Computed values

At the DFT-r2SCAN level, Tl₂MgF₄ (space group I4/mmm, #139) shows a shear modulus of elasticity of 9 GPa and a Young's modulus of elasticity of 26 GPa.
At the DFT (LDA) level, Sr3Ag4Ga4 (space group Immm) shows a shear modulus of elasticity of 19 GPa and a Young's modulus of elasticity of 52 GPa.
According to DFT-r2SCAN, Al₂SiO₅ (space group Pnnm, #58) has a shear modulus of elasticity of 98 GPa and a Young's modulus of elasticity of 243 GPa. Measurements on Al2SiO5 (Pnnm) find a shear modulus of 99.1 GPa (andalusite, single crystal, 298 K, isotropic aggregate value). Measurements on Al2SiO5 (sillimanite, Pnma) find a Young's modulus of 235.9 GPa.
According to DFT-r2SCAN, Ti3NiZn2 (space group P4mm) has a shear modulus of elasticity of 64 GPa and a Young's modulus of elasticity of 167 GPa.
At the DFT-r2SCAN level, BaNi2F6 (space group Pnma) shows a shear modulus of elasticity of 29 GPa and a Young's modulus of elasticity of 77 GPa.
According to DFT-PBEsol, ErNiGa₄ (space group Cmcm, #63) has a shear modulus of elasticity of 52 GPa and a Young's modulus of elasticity of 133 GPa.
At the DFT-r2SCAN level, PbBeGeO₄ (space group Cm, #8) shows a shear modulus of elasticity of 30 GPa and a Young's modulus of elasticity of 81 GPa.
According to DFT-PBEsol, TaNi₅Zn₂ (space group I4/mmm, #139) has a shear modulus of elasticity of 95 GPa and a Young's modulus of elasticity of 247 GPa.